Computed values

a-In–Ga–Zn–O with cation ratio In:Ga:Zn = 1:2:1, Ga atom (bonded to 4 O; 3.60 Å from the defect) at an O vacancy holding one H (charge +1; as H on metal; the missing O was bonded to 1 In and 2 Ga; nearest metals Ga at 1.6 Å, Ga at 2.8 Å, In at 2.8 Å, In at 2.9 Å and Zn at 3.2 Å)
functional: r²SCAN
remark: such values missed their lab check; a learned potential made the glass
C_Q(⁷¹Ga): 31.8 MHz
asymmetry parameter η of the electric field gradient tensor: 0.56

short-circuited Ag(111)/ZrO2(001)/Ag(111) capacitor with a polar Pca2_1 film, film: 8 cation layers, single domain, electrodes: FCC Ag strained to film, interfaces: abrupt, polarization reference: cubic fluorite
functional: PBEsol with a finer k-mesh on r2SCAN+rVV10 geometries
remark: the same calculation in r2SCAN+rVV10 missed its lab check; the electrode is strained by up to 5.3%; includes any change in the interface's bonding
change in electron barrier height on polarisation reversal (pointing away from the electrode minus towards it): 0.06 eV

additional silver atom in the amorphous Si4O5N2 matrix, total charge 0, sample mean over the set of cells
functional: r²SCAN
remark: not checked against measurements; a learned potential made the glass; charge or spin leaves the guest in some cells
diffusion barrier for 10 Å of travel starting at the global-minimum site: 1.93 eV

amorphous gallium zinc oxide with an atomic Ga:Zn ratio of 2:1, 11 O atoms (those within 4 Å of the defect) at interstitial H (charge -1; as H on metal; nearest metals Ga at 1.6 Å, Ga at 2.0 Å, Ga at 2.5 Å, Ga at 3.1 Å and Zn at 3.4 Å)
functional: r²SCAN
remark: not checked against measurements; a learned potential made the glass; usually not the lowest form at this charge; without the cell's charged background, about 0.2 eV higher per unit of positive charge
average initial-state O 1s core-level binding energy shift relative to the same atoms in the defect-free structure: -0.15 eV